Relaxed structures from a DFT study of Al(CH3)2Cl adsorbed on Al/Ni-terminated NiAl(110) precovered with 1.2 iPr-dad per nm²

They can include metastable forms and reference structures, such as a clean host or a free molecule. Learned potentials proposed many of the starting structures, and made any amorphous part.

A slab (Al57C18ClH38N4Ni56), relaxed in rev-vdW-DF2 with the first 56 atoms held:
174
Lattice="14.112 0 0 -4.704 11.6418 0 0 0 27.5" pbc="T T F"
Ni 0 0 6
Ni 7.056 0 6
Al 4.704 0.832 6
Al 11.76 0.832 6
Ni 2.352 1.663 6
Ni 9.408 1.663 6
Al 0 2.495 6
Al 7.056 2.495 6
Ni 4.704 3.326 6
Ni 11.76 3.326 6
Al 2.352 4.158 6
Al 9.408 4.158 6
Ni 0 4.989 6
Ni 7.056 4.989 6
Al -2.352 5.821 6
Al 4.704 5.821 6
Ni 2.352 6.652 6
Ni 9.408 6.652 6
Al 0 7.484 6
Al 7.056 7.484 6
Ni -2.352 8.316 6
Ni 4.704 8.316 6
Al 2.352 9.147 6
Al 9.408 9.147 6
Ni 0 9.979 6
Ni 7.056 9.979 6
Al -2.352 10.81 6
Al 4.704 10.81 6
Ni 3.528 0 8.037
Ni 10.584 0 8.037
Al 1.176 0.832 8.037
Al 8.232 0.832 8.037
Ni 5.88 1.663 8.037
Ni 12.936 1.663 8.037
Al 3.528 2.495 8.037
Al 10.584 2.495 8.037
Ni 1.176 3.326 8.037
Ni 8.232 3.326 8.037
Al -1.176 4.158 8.037
Al 5.88 4.158 8.037
Ni 3.528 4.989 8.037
Ni 10.584 4.989 8.037
Al 1.176 5.821 8.037
Al 8.232 5.821 8.037
Ni -1.176 6.652 8.037
Ni 5.88 6.652 8.037
Al 3.528 7.484 8.037
Al 10.584 7.484 8.037
Ni 1.176 8.316 8.037
Ni 8.232 8.316 8.037
Al -1.176 9.147 8.037
Al 5.88 9.147 8.037
Ni -3.528 9.979 8.037
Ni 3.528 9.979 8.037
Al 1.176 10.81 8.037
Al 8.232 10.81 8.037
Ni 9.413 1.669 10.024
Al 9.419 4.141 10.024
Al 2.345 4.174 10.046
Ni 7.087 4.999 10.013
Ni 9.383 6.643 10.032
Ni 2.365 6.662 9.999
Al -0.004 7.486 10.022
Ni -2.376 8.307 10.013
Al 9.377 9.114 10.045
Ni 7.042 9.962 10.008
Al 4.7 10.835 10.026
Ni 7.021 0.01 10.12
Al 4.688 0.838 10.112
Al 11.77 0.836 10.07
Al 0.018 2.486 10.123
Al 7.056 2.487 10.067
Ni 4.7 3.332 10.061
Ni 11.798 3.313 10.116
Ni -0.015 4.949 10.149
Al 11.754 5.817 10.054
Al 4.744 5.862 10.056
Al 7.038 7.473 10.091
Ni 4.717 8.33 10.052
Al 2.348 9.16 10.056
Ni 0.009 10.02 10.146
Al -2.354 10.79 10.065
Ni -4.698 11.632 10.073
Ni 2.353 1.666 10.186
Ni 10.539 4.985 11.936
Ni 3.577 5.06 11.911
Ni -1.16 6.665 11.941
Ni 1.134 8.311 11.946
Ni 3.582 9.994 11.945
Ni 10.568 0.001 11.965
Ni 8.258 3.363 11.966
Al 5.947 4.207 12.035
Ni -3.606 9.893 11.952
Ni 5.932 1.621 12.055
Ni 12.889 1.68 12.066
Ni 1.241 3.422 12.089
Al 1.22 5.881 12.137
Al 3.475 7.542 12.138
Ni 8.176 8.255 12.069
Al -1.235 9.098 12.143
Al 5.88 9.212 12.141
Al 8.174 10.735 12.075
Ni -1.219 11.564 12.086
Al 1.165 0.706 12.175
Al 8.273 0.859 12.163
Al 10.547 2.488 12.184
Al 3.556 2.621 12.175
Al 8.262 5.805 12.175
Ni 5.89 6.723 12.158
Al 10.575 7.452 12.174
Al -1.283 4.195 12.34
Al 1.284 10.763 12.375
N 0.111 1.42 13.622
N 4.64 1.921 13.614
C 3.892 0.705 13.973
C 0.819 2.655 13.991
H 5.572 3.654 14.278
N -1.032 4.238 14.275
N 0.976 10.699 14.326
H 8.597 11.328 14.287
Al 7.335 7.635 14.427
H 2.97 0.952 14.514
H 1.747 2.445 14.538
H 11.588 5.636 14.492
C 0.143 3.758 14.627
Cl 5.25 6.599 14.595
H 1.735 8.784 14.597
H 3.614 10.408 14.602
C -0.177 11.237 14.648
C 13.77 0.57 14.773
C 5.125 2.756 14.762
H 7.026 1.715 14.921
H -0.354 6.818 14.885
H 11.892 1.627 15.005
H 8.601 5.323 14.964
H -3.208 11.07 15.011
H 3.277 3.863 15.069
H 6.41 10.053 15.07
C -1.764 5.182 15.153
C 1.64 9.706 15.205
C 8.528 6.344 15.371
H 9.552 6.754 15.416
H 0.691 4.243 15.454
C 7.032 9.265 15.522
C 3.054 10.193 15.527
H -0.749 10.809 15.486
C 0.805 0.029 15.625
C 12.702 1.224 15.631
C 6.232 2.102 15.577
C 4.001 3.276 15.656
C -0.891 6.309 15.7
H 8.005 9.709 15.79
H 10.955 3.662 15.867
H 1.362 0.84 16.122
H 3.605 9.413 16.075
H 3.028 11.108 16.138
H 5.846 1.272 16.19
H 13.123 2.042 16.233
H 3.479 2.455 16.175
H -1.539 7.046 16.199
H 12.275 0.481 16.321
H 6.674 2.846 16.258
C 11.609 4.447 16.271
H -0.125 8.96 16.274
H 4.424 3.943 16.422
H -0.162 5.957 16.448
H 8.146 6.264 16.406
H -4.303 11.02 16.415
H 6.544 8.941 16.459
C 0.874 9.368 16.478
H 10.979 5.16 16.822
H 12.314 3.988 16.982
H 1.439 8.601 17.027
H 0.771 10.244 17.138

A slab (Al57C18ClH38N4Ni56), relaxed in rev-vdW-DF2 with the first 56 atoms held:
174
Lattice="14.112 0 0 -4.704 11.6418 0 0 0 27.5" pbc="T T F"
Ni 0 0 6
Ni 7.056 0 6
Al 4.704 0.832 6
Al 11.76 0.832 6
Ni 2.352 1.663 6
Ni 9.408 1.663 6
Al 0 2.495 6
Al 7.056 2.495 6
Ni 4.704 3.326 6
Ni 11.76 3.326 6
Al 2.352 4.158 6
Al 9.408 4.158 6
Ni 0 4.989 6
Ni 7.056 4.989 6
Al -2.352 5.821 6
Al 4.704 5.821 6
Ni 2.352 6.652 6
Ni 9.408 6.652 6
Al 0 7.484 6
Al 7.056 7.484 6
Ni -2.352 8.316 6
Ni 4.704 8.316 6
Al 2.352 9.147 6
Al 9.408 9.147 6
Ni 0 9.979 6
Ni 7.056 9.979 6
Al -2.352 10.81 6
Al 4.704 10.81 6
Ni 3.528 0 8.037
Ni 10.584 0 8.037
Al 1.176 0.832 8.037
Al 8.232 0.832 8.037
Ni 5.88 1.663 8.037
Ni 12.936 1.663 8.037
Al 3.528 2.495 8.037
Al 10.584 2.495 8.037
Ni 1.176 3.326 8.037
Ni 8.232 3.326 8.037
Al -1.176 4.158 8.037
Al 5.88 4.158 8.037
Ni 3.528 4.989 8.037
Ni 10.584 4.989 8.037
Al 1.176 5.821 8.037
Al 8.232 5.821 8.037
Ni -1.176 6.652 8.037
Ni 5.88 6.652 8.037
Al 3.528 7.484 8.037
Al 10.584 7.484 8.037
Ni 1.176 8.316 8.037
Ni 8.232 8.316 8.037
Al -1.176 9.147 8.037
Al 5.88 9.147 8.037
Ni -3.528 9.979 8.037
Ni 3.528 9.979 8.037
Al 1.176 10.81 8.037
Al 8.232 10.81 8.037
Ni 9.404 1.663 10.025
Al 9.412 4.139 10.03
Al 2.346 4.178 10.046
Ni 7.077 5.014 10.015
Al 4.733 5.85 10.033
Ni 9.4 6.636 10.031
Ni 2.389 6.675 10.037
Al 0.005 7.486 10.025
Al 7.065 7.494 10.033
Ni -2.369 8.299 10.015
Ni 4.709 8.319 10.047
Al 9.389 9.121 10.028
Ni 7.03 9.968 10.015
Al 4.692 10.826 10.028
Ni 7.022 0.015 10.117
Al 4.687 0.838 10.12
Al 11.762 0.836 10.073
Al 0.014 2.491 10.116
Al 7.05 2.495 10.076
Ni 4.701 3.327 10.061
Ni 11.788 3.311 10.116
Ni -0.02 4.949 10.149
Al 11.754 5.811 10.067
Al 2.355 9.157 10.06
Al -2.356 10.786 10.058
Ni 9.407 11.64 10.069
Ni 2.348 1.661 10.175
Ni 0.015 10.021 10.15
Ni 3.59 5.073 11.914
Ni -1.155 6.673 11.945
Ni -3.609 9.887 11.947
Ni 3.571 9.973 11.945
Ni 8.251 3.356 11.971
Ni 10.515 4.976 11.955
Ni 5.939 6.723 12.005
Ni 1.179 8.309 11.95
Ni 8.225 8.271 11.988
Ni 5.851 11.611 11.964
Ni 5.928 1.641 12.065
Ni 12.88 1.704 12.056
Ni 1.246 3.414 12.077
Al 5.939 4.247 12.065
Al 1.212 5.879 12.122
Al -1.219 9.095 12.14
Al 8.169 10.736 12.069
Ni -1.248 11.56 12.076
Al 1.143 0.701 12.171
Al 8.266 0.848 12.175
Al 10.539 2.471 12.178
Al 3.549 2.625 12.163
Al 8.233 5.812 12.191
Al 10.582 7.442 12.184
Al 5.874 9.163 12.172
Al -1.301 4.203 12.361
Al 3.548 7.518 12.385
Al 1.285 10.773 12.373
N 0.072 1.419 13.613
N 4.599 1.921 13.614
C 3.843 0.707 13.959
C 0.843 2.618 13.957
H 5.534 3.638 14.298
N -0.923 4.3 14.286
N 0.934 10.717 14.309
H 8.468 11.385 14.301
Al 6.179 7.228 14.437
H 2.92 0.947 14.5
H 1.765 2.373 14.497
H -1.707 6.215 14.489
C 0.256 3.782 14.563
H 1.872 8.889 14.554
C -0.229 11.234 14.623
C 13.69 0.608 14.774
C 5.065 2.749 14.775
H 10.592 4.548 14.815
Cl 3.829 7.003 14.828
H 5.992 9.903 14.868
H 3.542 10.696 14.863
H 6.946 1.68 14.978
H 11.856 1.75 14.994
H 3.228 3.882 15.048
H -3.327 11.05 15.013
H 7.205 4.85 15.102
C -1.52 5.345 15.151
H 7.598 9.224 15.232
C 1.611 9.747 15.199
H 0.889 4.271 15.319
C 6.514 9.018 15.267
H -0.806 10.788 15.448
C 7.101 5.853 15.538
C 0.699 0.021 15.629
C 12.65 1.325 15.624
C 6.14 2.073 15.614
C 3.931 3.284 15.647
C 11.235 4.85 15.656
C 2.918 10.359 15.706
H 8.12 6.22 15.753
H 0.322 6.234 15.935
H -0.177 8.765 15.985
H 1.277 0.807 16.143
H 5.72 1.244 16.205
H 13.103 2.137 16.213
H 3.391 2.471 16.159
H 10.721 5.656 16.203
H 12.195 0.609 16.326
H 6.57 2.802 16.318
H 11.355 3.989 16.331
C -0.627 5.808 16.294
H 6.22 8.917 16.329
C 0.755 9.228 16.345
H 3.488 9.602 16.263
H 4.349 3.945 16.421
H -4.439 11.012 16.404
H 2.723 11.218 16.365
H 6.578 5.757 16.508
H -1.155 6.595 16.852
H 1.328 8.458 16.88
H -0.404 4.993 17.001
H 0.501 10.019 17.069

A slab (Al57C18ClH38N4Ni56), relaxed in rev-vdW-DF2 with the first 56 atoms held:
174
Lattice="14.112 0 0 -4.704 11.6418 0 0 0 27.5" pbc="T T F"
Ni 0 0 6
Ni 7.056 0 6
Al 4.704 0.832 6
Al 11.76 0.832 6
Ni 2.352 1.663 6
Ni 9.408 1.663 6
Al 0 2.495 6
Al 7.056 2.495 6
Ni 4.704 3.326 6
Ni 11.76 3.326 6
Al 2.352 4.158 6
Al 9.408 4.158 6
Ni 0 4.989 6
Ni 7.056 4.989 6
Al -2.352 5.821 6
Al 4.704 5.821 6
Ni 2.352 6.652 6
Ni 9.408 6.652 6
Al 0 7.484 6
Al 7.056 7.484 6
Ni -2.352 8.316 6
Ni 4.704 8.316 6
Al 2.352 9.147 6
Al 9.408 9.147 6
Ni 0 9.979 6
Ni 7.056 9.979 6
Al -2.352 10.81 6
Al 4.704 10.81 6
Ni 3.528 0 8.037
Ni 10.584 0 8.037
Al 1.176 0.832 8.037
Al 8.232 0.832 8.037
Ni 5.88 1.663 8.037
Ni 12.936 1.663 8.037
Al 3.528 2.495 8.037
Al 10.584 2.495 8.037
Ni 1.176 3.326 8.037
Ni 8.232 3.326 8.037
Al -1.176 4.158 8.037
Al 5.88 4.158 8.037
Ni 3.528 4.989 8.037
Ni 10.584 4.989 8.037
Al 1.176 5.821 8.037
Al 8.232 5.821 8.037
Ni -1.176 6.652 8.037
Ni 5.88 6.652 8.037
Al 3.528 7.484 8.037
Al 10.584 7.484 8.037
Ni 1.176 8.316 8.037
Ni 8.232 8.316 8.037
Al -1.176 9.147 8.037
Al 5.88 9.147 8.037
Ni -3.528 9.979 8.037
Ni 3.528 9.979 8.037
Al 1.176 10.81 8.037
Al 8.232 10.81 8.037
Ni 9.404 1.662 10.025
Al 9.412 4.139 10.03
Al 2.346 4.178 10.046
Ni 7.077 5.014 10.015
Al 4.733 5.85 10.033
Ni 9.4 6.636 10.031
Ni 2.388 6.674 10.038
Al 0.004 7.485 10.025
Al 7.065 7.494 10.033
Ni -2.369 8.299 10.015
Ni 4.709 8.319 10.047
Al 9.388 9.121 10.028
Ni 7.03 9.968 10.015
Al 4.693 10.826 10.028
Ni 7.022 0.016 10.117
Al 4.687 0.838 10.12
Al 11.762 0.836 10.073
Al 0.014 2.491 10.116
Al 7.049 2.495 10.076
Ni 4.701 3.327 10.062
Ni 11.788 3.311 10.117
Ni -0.02 4.949 10.149
Al 11.754 5.81 10.067
Al 2.355 9.157 10.06
Al -2.356 10.786 10.057
Ni 9.407 11.639 10.069
Ni 2.348 1.66 10.175
Ni 0.015 10.021 10.15
Ni 3.589 5.072 11.914
Ni -1.155 6.672 11.946
Ni 1.178 8.308 11.949
Ni -3.609 9.886 11.947
Ni 3.573 9.973 11.944
Ni 8.251 3.356 11.971
Ni 10.516 4.976 11.955
Ni 5.939 6.723 12.005
Ni 8.226 8.271 11.988
Ni 5.851 11.611 11.964
Ni 5.928 1.642 12.065
Ni 12.88 1.703 12.057
Ni 1.243 3.413 12.077
Al 5.939 4.247 12.065
Al 1.211 5.878 12.123
Al -1.219 9.094 12.139
Al 8.169 10.735 12.069
Ni -1.25 11.559 12.076
Al 1.143 0.7 12.171
Al 8.266 0.847 12.177
Al 10.539 2.47 12.176
Al 3.548 2.624 12.163
Al 8.233 5.812 12.19
Al 10.583 7.442 12.185
Al 5.874 9.163 12.173
Al -1.301 4.204 12.364
Al 3.548 7.517 12.383
Al 1.286 10.773 12.369
N 0.072 1.416 13.613
N 4.598 1.92 13.615
C 3.843 0.706 13.96
C 0.841 2.616 13.957
H 5.537 3.635 14.299
N -0.928 4.293 14.292
N 0.934 10.714 14.303
H 8.472 11.379 14.299
Al 6.174 7.228 14.437
H 2.92 0.944 14.502
H 1.764 2.372 14.496
H -1.685 6.218 14.519
H 1.91 8.906 14.524
C 0.252 3.776 14.568
C -0.231 11.229 14.617
C 13.69 0.603 14.773
C 5.063 2.748 14.775
H 10.578 4.573 14.76
Cl 3.825 7.004 14.826
H 5.976 9.902 14.87
H 3.522 10.747 14.942
H 6.94 1.672 14.986
H 11.85 1.737 14.989
H 3.228 3.885 15.041
H -3.324 11.051 15.016
H 7.205 4.852 15.103
C -1.53 5.329 15.164
H 7.586 9.232 15.232
C 1.608 9.737 15.186
H 0.882 4.261 15.329
C 6.502 9.02 15.267
H -0.811 10.775 15.435
C 7.094 5.854 15.541
C 0.699 0.02 15.631
C 12.645 1.315 15.621
C 6.133 2.07 15.619
C 3.929 3.287 15.643
C 11.206 4.845 15.624
H 8.11 6.225 15.764
C 2.884 10.362 15.753
H -0.182 8.691 15.876
H 0.303 6.17 16.024
H 1.273 0.808 16.145
H 5.708 1.243 16.209
H 13.093 2.13 16.212
H 3.385 2.476 16.155
H 10.691 5.645 16.177
H 12.191 0.597 16.321
H 6.564 2.797 16.323
H 11.296 3.965 16.281
C -0.661 5.747 16.343
H 6.21 8.916 16.329
C 0.728 9.159 16.285
H 3.457 9.599 16.299
H 4.345 3.949 16.418
H -4.439 11.01 16.404
H 2.648 11.189 16.439
H 6.566 5.753 16.507
H 1.301 8.381 16.809
H -1.193 6.525 16.91
H -0.469 4.907 17.031
H 0.435 9.915 17.031

A slab (Al57C18ClH38N4Ni56), relaxed in rev-vdW-DF2 with the first 56 atoms held:
174
Lattice="14.112 0 0 -4.704 11.6418 0 0 0 27.5" pbc="T T F"
Ni 0 0 6
Ni 7.056 0 6
Al 4.704 0.832 6
Al 11.76 0.832 6
Ni 2.352 1.663 6
Ni 9.408 1.663 6
Al 0 2.495 6
Al 7.056 2.495 6
Ni 4.704 3.326 6
Ni 11.76 3.326 6
Al 2.352 4.158 6
Al 9.408 4.158 6
Ni 0 4.989 6
Ni 7.056 4.989 6
Al -2.352 5.821 6
Al 4.704 5.821 6
Ni 2.352 6.652 6
Ni 9.408 6.652 6
Al 0 7.484 6
Al 7.056 7.484 6
Ni -2.352 8.316 6
Ni 4.704 8.316 6
Al 2.352 9.147 6
Al 9.408 9.147 6
Ni 0 9.979 6
Ni 7.056 9.979 6
Al -2.352 10.81 6
Al 4.704 10.81 6
Ni 3.528 0 8.037
Ni 10.584 0 8.037
Al 1.176 0.832 8.037
Al 8.232 0.832 8.037
Ni 5.88 1.663 8.037
Ni 12.936 1.663 8.037
Al 3.528 2.495 8.037
Al 10.584 2.495 8.037
Ni 1.176 3.326 8.037
Ni 8.232 3.326 8.037
Al -1.176 4.158 8.037
Al 5.88 4.158 8.037
Ni 3.528 4.989 8.037
Ni 10.584 4.989 8.037
Al 1.176 5.821 8.037
Al 8.232 5.821 8.037
Ni -1.176 6.652 8.037
Ni 5.88 6.652 8.037
Al 3.528 7.484 8.037
Al 10.584 7.484 8.037
Ni 1.176 8.316 8.037
Ni 8.232 8.316 8.037
Al -1.176 9.147 8.037
Al 5.88 9.147 8.037
Ni -3.528 9.979 8.037
Ni 3.528 9.979 8.037
Al 1.176 10.81 8.037
Al 8.232 10.81 8.037
Ni 7.069 0.014 10.021
Al 11.785 0.817 10.049
Ni 2.349 1.66 10.005
Al -0.009 2.501 10.024
Ni 11.74 3.34 10.044
Al 2.329 4.155 10.038
Al 4.678 5.85 10.016
Al 7.045 7.505 10.041
Al 9.422 9.15 10.015
Al -2.351 10.827 10.05
Ni -4.695 11.641 10.048
Al 4.734 0.874 10.068
Ni 9.432 1.629 10.07
Al 7.071 2.503 10.082
Ni 4.736 3.366 10.071
Al 9.387 4.141 10.068
Ni -0.023 5.024 10.133
Al 11.722 5.809 10.086
Ni 9.366 6.625 10.072
Ni 2.292 6.654 10.108
Al -0.014 7.491 10.127
Ni -2.31 8.318 10.078
Ni 4.704 8.331 10.069
Al 2.327 9.134 10.068
Ni -0.009 9.994 10.08
Ni 7.056 9.98 10.072
Al 4.723 10.787 10.057
Ni 7.063 4.979 10.154
Ni 3.546 0.052 11.946
Ni 1.132 3.295 11.946
Ni 3.503 4.99 11.913
Ni 5.836 6.701 11.928
Ni 8.254 8.373 11.93
Ni 13.032 1.648 11.974
Ni 3.53 9.92 11.958
Ni -3.551 9.99 11.963
Al 8.315 0.648 12.137
Ni 5.916 1.732 12.083
Al 10.741 2.356 12.127
Al 3.468 2.511 12.091
Ni 8.469 2.991 12.069
Ni 10.494 4.915 12.063
Ni -1.23 6.567 12.077
Al 10.574 7.526 12.066
Ni 1.184 8.321 12.098
Al 1.221 10.885 12.081
Ni 5.952 11.569 12.052
Al 1.223 0.82 12.202
Al -1.217 4.111 12.154
Al 5.782 4.299 12.212
Al 8.135 5.971 12.217
Al 3.515 7.46 12.18
Al -1.224 9.262 12.187
Al 8.263 10.811 12.186
Al 1.222 5.772 12.358
Al 5.891 9.119 12.405
N -0.181 8.553 13.637
N 6.26 3.189 13.685
N 9.053 5.132 13.68
C 7.637 2.932 13.934
C 8.806 3.757 13.944
C -0.868 7.29 13.99
N 0.993 5.744 14.313
H 0.402 10.415 14.309
H 10.012 6.833 14.382
H 7.814 2.009 14.499
H 4.365 3.255 14.509
H 9.618 3.265 14.497
H -1.807 7.5 14.526
Al 6.212 11.384 14.528
H 2.593 4.484 14.572
H 5.121 0.898 14.703
C -0.122 6.282 14.728
H 0.527 3.113 14.83
C 9.577 5.924 14.845
Cl 5.796 9.053 14.811
C 0.142 9.449 14.795
C 5.382 3.042 14.892
H 11.46 4.828 14.923
H 2.206 8.784 14.942
H 8.798 10.9 14.971
H -1.942 10.039 15.096
C 1.773 4.857 15.211
H 7.655 6.881 15.213
H 13.091 0.959 15.269
H 8.471 0.145 15.386
C 8.012 11.567 15.364
C 5.374 1.634 15.48
H 5.688 5.104 15.529
C 10.69 5.214 15.61
C 1.353 9.007 15.602
C 9.481 0.441 15.715
C 0.958 3.653 15.687
H -0.549 5.934 15.682
C -1.068 9.724 15.689
C 8.462 6.39 15.775
H 6.342 1.364 15.931
H 9.499 1.532 15.87
C 5.734 4.086 15.945
H 3.015 6.463 16.014
H 1.611 2.957 16.236
H 10.306 4.38 16.219
H 1.127 8.116 16.204
H 4.612 1.576 16.274
H 6.748 3.907 16.332
H 8.043 5.55 16.344
H 11.16 5.928 16.303
H -1.346 8.839 16.283
H 1.654 9.808 16.296
H 0.143 3.948 16.366
C 2.382 5.638 16.373
H -0.825 10.531 16.396
H 7.9 11.338 16.44
H 8.864 7.121 16.495
H 4.945 11.617 16.703
H 5.039 4.02 16.795
H 3.001 4.968 16.986
H 1.599 6.056 17.026

A slab (Al57C18ClH38N4Ni56), relaxed in rev-vdW-DF2 with the first 56 atoms held:
174
Lattice="14.112 0 0 -4.704 11.6418 0 0 0 27.5" pbc="T T F"
Ni 0 0 6
Ni 7.056 0 6
Al 4.704 0.832 6
Al 11.76 0.832 6
Ni 2.352 1.663 6
Ni 9.408 1.663 6
Al 0 2.495 6
Al 7.056 2.495 6
Ni 4.704 3.326 6
Ni 11.76 3.326 6
Al 2.352 4.158 6
Al 9.408 4.158 6
Ni 0 4.989 6
Ni 7.056 4.989 6
Al -2.352 5.821 6
Al 4.704 5.821 6
Ni 2.352 6.652 6
Ni 9.408 6.652 6
Al 0 7.484 6
Al 7.056 7.484 6
Ni -2.352 8.316 6
Ni 4.704 8.316 6
Al 2.352 9.147 6
Al 9.408 9.147 6
Ni 0 9.979 6
Ni 7.056 9.979 6
Al -2.352 10.81 6
Al 4.704 10.81 6
Ni 3.528 0 8.037
Ni 10.584 0 8.037
Al 1.176 0.832 8.037
Al 8.232 0.832 8.037
Ni 5.88 1.663 8.037
Ni 12.936 1.663 8.037
Al 3.528 2.495 8.037
Al 10.584 2.495 8.037
Ni 1.176 3.326 8.037
Ni 8.232 3.326 8.037
Al -1.176 4.158 8.037
Al 5.88 4.158 8.037
Ni 3.528 4.989 8.037
Ni 10.584 4.989 8.037
Al 1.176 5.821 8.037
Al 8.232 5.821 8.037
Ni -1.176 6.652 8.037
Ni 5.88 6.652 8.037
Al 3.528 7.484 8.037
Al 10.584 7.484 8.037
Ni 1.176 8.316 8.037
Ni 8.232 8.316 8.037
Al -1.176 9.147 8.037
Al 5.88 9.147 8.037
Ni -3.528 9.979 8.037
Ni 3.528 9.979 8.037
Al 1.176 10.81 8.037
Al 8.232 10.81 8.037
Ni 0.02 4.979 10.019
Ni 7.078 4.98 10.019
Al -2.336 5.831 10.041
Al 4.721 5.831 10.041
Ni 2.361 6.649 10.023
Ni 9.415 6.647 10.025
Al 0.001 7.479 10.041
Al 7.055 7.478 10.037
Ni -2.352 8.316 10.011
Ni 4.699 8.313 10.007
Al 2.341 9.138 10.05
Al -2.361 10.815 10.032
Al 4.692 10.814 10.031
Ni 14.069 -0.001 10.103
Al 4.692 0.832 10.123
Al 11.745 0.831 10.127
Ni 2.378 1.67 10.092
Ni 9.433 1.673 10.092
Al -0.014 2.478 10.08
Al 7.042 2.479 10.08
Ni 4.695 3.316 10.079
Ni 11.752 3.316 10.081
Al 2.355 4.17 10.051
Al 9.413 4.171 10.055
Al 9.399 9.139 10.052
Ni 0.009 10.011 10.143
Ni 2.306 11.637 10.107
Ni 7.066 10.014 10.152
Ni -3.514 9.94 11.937
Ni 3.529 9.936 11.936
Ni 1.184 3.348 11.976
Ni 8.241 3.347 11.975
Ni 3.567 5.038 11.951
Ni 10.626 5.039 11.957
Ni -1.152 6.652 11.984
Ni 5.905 6.652 11.982
Ni 1.173 8.269 11.961
Ni 8.222 8.258 11.951
Al 1.167 0.843 12.126
Al 8.214 0.848 12.12
Ni 5.875 1.639 12.102
Ni 12.938 1.625 12.101
Al -1.126 4.21 12.092
Al 5.931 4.212 12.092
Al -1.191 9.071 12.142
Al 5.854 9.07 12.127
Ni -1.235 11.521 12.052
Ni 5.791 11.527 12.056
Al 3.488 2.606 12.194
Al 10.553 2.606 12.202
Al 1.208 5.814 12.174
Al 8.262 5.809 12.199
Al 3.534 7.482 12.191
Al 10.593 7.484 12.175
Al 1.265 10.749 12.383
Al 8.332 10.752 12.366
N 11.588 1.844 13.649
N 4.509 1.852 13.648
C 3.774 0.622 13.962
C 10.816 0.645 13.964
N 7.887 10.608 14.274
N 0.899 10.671 14.323
H 12.402 3.594 14.411
H 5.176 3.666 14.403
H 8.753 8.726 14.396
H 2.814 0.833 14.462
H 9.867 0.879 14.475
C 6.69 11.105 14.538
H 1.837 8.835 14.588
C -0.29 11.152 14.618
C 4.869 2.689 14.834
C 11.978 2.662 14.843
H 3.508 10.633 14.764
H -3.678 10.443 14.947
H 6.89 1.917 14.969
H -0.188 1.722 15.053
H 2.831 3.39 15.148
H 9.988 3.529 15.074
C 8.471 9.531 15.105
H 0.6 4.579 15.181
H 0.431 6.336 15.18
C 1.595 9.717 15.214
H 6.04 10.576 15.252
H -0.882 10.668 15.411
C 6.045 2.146 15.636
C 13.065 2.003 15.683
C 3.666 2.972 15.739
C 10.777 3.075 15.695
H 6.633 8.486 15.663
C 9.766 10.052 15.732
C 2.922 10.343 15.652
C 0.623 5.469 15.833
Cl 3.915 6.723 15.868
H -0.138 8.709 16.102
C 7.529 8.92 16.133
H 12.687 1.097 16.181
H 5.768 1.231 16.181
H 10.348 2.22 16.241
H 3.509 9.611 16.227
H 3.307 2.07 16.259
H 10.29 9.234 16.252
H 2.753 11.237 16.272
H 6.373 2.895 16.374
H 11.096 3.82 16.441
C 0.775 9.243 16.407
H -0.704 2.698 16.465
H 3.987 3.684 16.518
H -0.216 5.381 16.542
H 9.561 10.857 16.455
H 8.056 8.103 16.647
Al 2.327 5.606 16.77
H 7.213 9.647 16.899
H 1.393 8.548 16.996
H 0.495 10.073 17.076
C 2.623 5.03 18.614
H 2.146 4.057 18.813
H 3.689 4.951 18.87
H 2.171 5.754 19.313
